First-principles data

When tetragonal MgBa in P4/mmm, No. 123 is calculated with GGA-PBEsol (remark: doubtful: the k-mesh, or the interpolation on it, may be too coarse), the unit-cell parameter a is 4.294 Å and the cell length c is 4.256 Å. We ran r2SCAN+rVV10 on trigonal Mo<sub>4</sub>SSe<sub>2</sub>Te<sub>5</sub> in P3m1, No. 156 and found that its unit-cell parameter a is 3.431 Å and its cell length c is 27.39 Å. When monoclinic TiHfSiGe in P2<sub>1</sub>/m, No. 11 is calculated with r²SCAN, the unit-cell parameter a is 5.179 Å, the lattice parameter b is 3.694 Å, the cell length c is 7.338 Å, the theoretical density is 8.257 g/cm^3, the mean nearest-neighbour distance is 2.565 Å and the β angle of the conventional unit cell is 110.4 degrees. We ran r²SCAN on indium replacing palladium (4-fold site) in orthorhombic Al<sub>4</sub>AgPd<sub>3</sub>Y<sub>2</sub> in C222, No. 21 (1 out of 9) and found that its unit-cell parameter a is 5.979 Å, its lattice parameter b is 6.013 Å, its cell length c is 10.59 Å, its average bond length at the dopant site (4 nearest neighbors) is 2.764 Å and its change in average atomic volume is 1.753 %.